First-principles data

| Formula | Symmetry | Functional | Overall uniaxial spin fraction at the conduction band minimum in r²SCAN [%] | Valley splitting Δ_v of the valence band edge at the r²SCAN level [meV] |
|---|---|---|---|---|
| InScSb2B3N3Te6 | P3 | r²SCAN with spin-orbit coupling | 50 | 77 |